First-principles data

monoclinic Ag2Nb4O11 (Cc, #9), gap: HSE06, wavelength: 2000, pitch: 900, height: 1000 | Meep, on r2SCAN with the gap of HSE06 | efficiency of a flat lens's zone at 2000 nm: 47.7 %